Compound  Symmetry  Case  Method  Theoretical band gap [eV]
CaInIrSn  Cmc21  under 2 GPa  TM  0.00